First-principles data

We ran HSE on interstitial N near the a-SiO2/a-InGaZnO4 interface (1.8 Å into the amorphous InGaZnO4 from interface 2, bonded to 1 Ga + 2 O at charge +3, bonded to 1 In + 1 O + 1 Si + 1 Zn at charge -1) (remark: one site in one model; one charge is only metastable; the glass itself may hold the carrier; includes a wider rearrangement of the stack; its depth differs with its charge; this method missed its lab check; includes rebonding) and found that its optical (vertical) transition level ε_opt(-1→0) with respect to the valence band maximum of amorphous InGaZnO4 is 0.64 eV, its lattice relaxation energy following the vertical -1 → 0 transition is 2.53 eV and its configuration coordinate displacement ΔQ for the 0/-1 transition is 16.6 amu^½ Å.